MACE-MPA-0 (machine-learned potential) gives rutile SnO2 (P4_2/mnm, no. 136) (+2% biaxial strain in the (001) plane) an energy relative to the unstrained structure of 7.907 meV per atom and a mean biaxial stress (tension positive) of 4.912 GPa.
PET-OMat-S (machine-learned potential) gives MnFeNi2P2 (Pmn2_1, no. 31) (+2% uniaxial strain along [100], other dimensions held) an energy relative to the unstrained structure of 3.638 meV per atom and a longitudinal stress in uniaxial tension (+) or compression (−) of 5.083 GPa.
GFN1-xTB (tight binding) predicts that IrCoNi2Si4 (Pm, no. 6) (-1.5% biaxial strain in the (001) plane) (remark: doubtful: it relaxed to a cell whose proportions differ from the given one's by over 8%) has an energy relative to the unstrained structure of 3.702 meV per atom and a mean biaxial stress (tension positive) of -2.925 GPa.
PET-MAD-S 1.6 (machine-learned potential) gives CaZn2P2 (P-3m1, no. 164) (+1% biaxial strain in the (0001) plane) an energy relative to the unstrained structure of 1.900 meV per atom and a mean biaxial stress (tension positive) of 1.561 GPa.